formula  space group  functional  result
vanadium molybdenum sulfide (VMoS5)  I4mm  DFT (PBEsol)  mean density of states in a window of roughly ±0.2 eV centred on E_F 0.634 states/eV per atom
BeGeP2  P3m1  DFT (PBEsol)  cell volume per atom 17.3 Å³ per atom